## BaCu2GeO4(103) (I4_1/acd)
r2SCAN+U results
remark: perhaps lowered by a distortion
surface energy: 0.45 J/m2

## Cs3InSbAs (Ima2)
hybrid DFT (HSE06) results
computed minimum vertical gap between the valence and conduction bands: 1.21 eV
computed band-gap energy (incl. SOC): 1.14 eV

## HoPt7Ge2 (I4/mmm)
linear response in r2SCAN results
λe-ph: 0.18

## NiTaVO6(021) (C2/m)
DFT (r2SCAN) results
remark: perhaps lowered by a distortion
surface energy: 0.93 J/m2

## half-Heusler LuPtSb
hybrid DFT (HSE06) results
computed VBM–CBM gap: 0.53 eV

## bismuth pyrotitanate (Bi2Ti2O7) (P3_2)
r2SCANh, of the electrons alone, at long wavelengths results
refractive index (RI): 2.441
birefringence: 0.005

## B2AsP (I-42d)
hybrid DFT (HSE06) results
computed VBM–CBM gap: 1.85 eV

## Ta3AsSe2 (P-62m)
DFT (PBEsol) results
bulk elastic modulus: 182 GPa